* Al7BN8 [Cm, No. 8], Cr_i, chemically ordered alloy: DFT-r2SCAN (remark: a lower state may be missing) unpaired electron count at charge +3 3, unpaired electron count at charge +1 3, unpaired electron count at charge 0 2, unpaired electron count at charge -1 1, unpaired electron count at charge -2 2, unpaired electron count at charge -3 3
* monoclinic HfO2 [P21/c], As on O's site, on the 4e site with 3 Hf + 1 O neighbours at a mean 2.19 Å: DFT-r2SCAN unpaired electron count at charge -3 0.0
* tetragonal PbTiO3, Br_O, Wyckoff 1b site, 1-fold coordinated by Ti, mean neighbour distance 1.76 Å: DFT-r2SCAN unpaired electron count at charge +1 0.0, unpaired electron count at charge 0 1
* B-Ta2O5 [C2/c], Ti on Ta's site: DFT-r2SCAN unpaired electron count at charge +1 0.0
* CuAu-ordered GaAlAs2, Co_Ga, chemically ordered alloy: DFT-r2SCAN unpaired electron count at charge -1 3, Co local moment for q = -1 (PAW sphere) 2.24 Bohr magnetons
* rhombohedral LaAlO3, Y_Al: DFT-r2SCAN unpaired electron count at charge +1 1, unpaired electron count at charge 0 0.0
* InAlP2 [P-4m2, No. 115], B_P: DFT-r2SCAN (remark: the spin is unsure) unpaired electron count at charge -1 1, unpaired electron count at charge -2 0.0, B local moment for q = -1 (PAW sphere) 0.19 Bohr magnetons
* MgZn3Se4 [P-43m, No. 215], Mo_Zn, chemically ordered alloy: DFT-r2SCAN (remark: the spin is unsure) unpaired electron count at charge +2 2, unpaired electron count at charge +1 3, unpaired electron count at charge -1 5, Mo local moment for q = +2 (PAW sphere) 1.68 Bohr magnetons, Mo local moment for q = +1 (PAW sphere) 2.46 Bohr magnetons, Mo local moment for q = -1 (PAW sphere) 3.67 Bohr magnetons
* rutile GeO2 [P42/mnm, No. 136], Rh_Ge: DFT-r2SCAN (remark: the spin is unsure) unpaired electron count at charge +1 2, unpaired electron count at charge 0 1, unpaired electron count at charge -1 0.0, Rh local moment for q = +1 (PAW sphere) 1.02 Bohr magnetons, Rh local moment for q = 0 (PAW sphere) 0.64 Bohr magnetons
* Ge4SeS3 [P-1], Pd on Ge's site, an ordered alloy, on the 2i site with 2 S + 1 Se neighbours at a mean 2.48 Å: r²SCAN+rVV10 (remark: the spin is unsure) unpaired electron count at charge 0 0.0, unpaired electron count at charge -1 1, unpaired electron count at charge -2 0.0, Pd local moment for q = -1 (PAW sphere) 0.38 Bohr magnetons
* rhombohedral BaTiO3, Mo_i: DFT-r2SCAN (remark: the spin is unsure; a lower state may be missing) unpaired electron count at charge +2 4, unpaired electron count at charge +1 3, Mo local moment for q = +2 (PAW sphere) 2.73 Bohr magnetons, Mo local moment for q = +1 (PAW sphere) 2.48 Bohr magnetons
* Al4Sb3As [P-43m], Na on Al's site, an ordered alloy: r²SCAN+rVV10 (remark: the spin is unsure) unpaired electron count at charge -1 1, unpaired electron count at charge -2 0.0, Na local moment for q = -1 (PAW sphere) 0.01 Bohr magnetons